HSE06 on r2SCAN geometries run on amorphous Ga-Zn oxide (Ga:Zn = 1:2), O atom (bonded to 1 Ga and 3 Zn; 3.81 Å from the defect) at an O vacancy holding one H (charge +1; as H on metal; the missing O was bonded to 1 Ga and 3 Zn; nearest metals Zn at 1.7 Å, Zn at 2.3 Å, Zn at 2.5 Å, Zn at 2.6 Å and Ga at 3.3 Å) (remark: such values missed their lab check; a learned potential made the glass; includes a lasting rearrangement of the glass) finished: quadrupole coupling C_Q of ¹⁷O = -2.51 MHz
r²SCAN run on amorphous gallium-zinc oxide (2:1 Ga:Zn), O atom (bonded to 2 Ga and 1 Zn; 2.77 Å from the defect) at an O vacancy holding two H (charge +2; as one H on metal and a hydroxyl; the missing O was bonded to 2 Ga and 2 Zn; nearest metals Ga at 1.9 Å, Zn at 1.9 Å, Ga at 2.4 Å, Zn at 2.5 Å and Zn at 3.3 Å) (remark: such values missed their lab check; a learned potential made the glass) finished: quadrupole coupling C_Q of ¹⁷O = 5.47 MHz, field-gradient asymmetry η = 0.30